At the r²SCAN level, SnCa5 (space group Cmmm, #65) shows an interband part of Im ε(ω) at a photon energy of 3 eV of 6.7 and an interband part of Im ε(ω) at a photon energy of 5 eV of 3.5.
At the r²SCAN level, CoNiPd4 (space group Cmmm) shows an interband part of Im ε(ω) at a photon energy of 3 eV of 11 and an interband part of Im ε(ω) at a photon energy of 5 eV of 5.0.
At the r²SCAN level, RuYGe (space group I4/mmm, #139) shows an interband part of Im ε(ω) at a photon energy of 3 eV of 11 and an interband part of Im ε(ω) at a photon energy of 5 eV of 11.
According to r²SCAN, Rh5Ta4 (space group I4/mmm, #139) has an interband part of Im ε(ω) at a photon energy of 0.5 eV of 68, an interband part of Im ε(ω) at a photon energy of 0.75 eV of 47, an interband part of Im ε(ω) at a photon energy of 1 eV of 34, an interband part of Im ε(ω) at a photon energy of 1.25 eV of 28, an interband part of Im ε(ω) at a photon energy of 1.5 eV of 29 and an interband part of Im ε(ω) at a photon energy of 2 eV of 31.
At the r²SCAN level, Y4GePSe2 (space group P2/m, #10) shows an interband part of Im ε(ω) at a photon energy of 0.5 eV of 3.1, an interband part of Im ε(ω) at a photon energy of 0.75 eV of 0.88, an interband part of Im ε(ω) at a photon energy of 1 eV of 1.3, an interband part of Im ε(ω) at a photon energy of 1.25 eV of 2.4, an interband part of Im ε(ω) at a photon energy of 1.5 eV of 4.7 and an interband part of Im ε(ω) at a photon energy of 2 eV of 7.7.
According to r²SCAN, Ni5CaSi2 (space group Immm, #71) has an interband part of Im ε(ω) at a photon energy of 3 eV of 8.9 and an interband part of Im ε(ω) at a photon energy of 5 eV of 5.6.
According to r²SCAN, Zn7Ag2Mg3 (space group R-3m, #166) has an interband part of Im ε(ω) at a photon energy of 3 eV of 10 and an interband part of Im ε(ω) at a photon energy of 5 eV of 2.2.
According to r²SCAN, InZr3S (space group C2/m, #12) has an interband part of Im ε(ω) at a photon energy of 3 eV of 13 and an interband part of Im ε(ω) at a photon energy of 5 eV of 8.2.
At the r²SCAN level, ZnPd3Ca2As4 (space group P-4m2, #115) shows an interband part of Im ε(ω) at a photon energy of 0.5 eV of 63, an interband part of Im ε(ω) at a photon energy of 0.75 eV of 40, an interband part of Im ε(ω) at a photon energy of 1 eV of 22, an interband part of Im ε(ω) at a photon energy of 1.25 eV of 20, an interband part of Im ε(ω) at a photon energy of 1.5 eV of 15 and an interband part of Im ε(ω) at a photon energy of 2 eV of 7.1.
According to r²SCAN, D03 Mg3La has an interband part of Im ε(ω) at a photon energy of 3 eV of 6.9 and an interband part of Im ε(ω) at a photon energy of 5 eV of 6.7.
At the r²SCAN level, CuZn13 (space group C2/m) shows an interband part of Im ε(ω) at a photon energy of 3 eV of 12 and an interband part of Im ε(ω) at a photon energy of 5 eV of 2.4.
According to r²SCAN, W3PaRb2O12 (space group R-3m, #166) has an interband part of Im ε(ω) at a photon energy of 3 eV of 0.23 and an interband part of Im ε(ω) at a photon energy of 5 eV of 4.5.
At the r²SCAN level, GaZnAg2Cu (space group Imm2, #44) shows an interband part of Im ε(ω) at a photon energy of 0.5 eV of 54, an interband part of Im ε(ω) at a photon energy of 0.75 eV of 39, an interband part of Im ε(ω) at a photon energy of 1 eV of 27, an interband part of Im ε(ω) at a photon energy of 1.25 eV of 25, an interband part of Im ε(ω) at a photon energy of 1.5 eV of 28 and an interband part of Im ε(ω) at a photon energy of 2 eV of 14.
According to r²SCAN, Rh9YLa2 (space group R-3m, #166) has an interband part of Im ε(ω) at a photon energy of 0.5 eV of 84, an interband part of Im ε(ω) at a photon energy of 0.75 eV of 61, an interband part of Im ε(ω) at a photon energy of 1 eV of 48, an interband part of Im ε(ω) at a photon energy of 1.25 eV of 45, an interband part of Im ε(ω) at a photon energy of 1.5 eV of 44 and an interband part of Im ε(ω) at a photon energy of 2 eV of 28.
At the r²SCAN level, Al3Y2Si (space group Pmm2, #25) shows an interband part of Im ε(ω) at a photon energy of 3 eV of 14 and an interband part of Im ε(ω) at a photon energy of 5 eV of 7.8.
At the r²SCAN level, Sc8CN3S4 (space group R-3m, #166) shows an interband part of Im ε(ω) at a photon energy of 0.5 eV of 1.0, an interband part of Im ε(ω) at a photon energy of 0.75 eV of 0.49, an interband part of Im ε(ω) at a photon energy of 1 eV of 1.4, an interband part of Im ε(ω) at a photon energy of 1.25 eV of 1.7, an interband part of Im ε(ω) at a photon energy of 1.5 eV of 1.8 and an interband part of Im ε(ω) at a photon energy of 2 eV of 3.0.